iPrOH adsorbed on amorphous SiO2 with 4.1 F per nm², coverage 0.69 per nm², intact by RPBE-D3//r2SCAN+rVV10 (remark: not checked against measurements; one small patch, and a learned potential made the glass; the surface is metastable, as it has a lower form) -> E_slab+ads − E_slab − E_ads,free -0.48 eV